Simulation summary

AgNiCu2 (Pmm2) by r2SCAN+rVV10 -> calculated band-gap energy 0.0 eV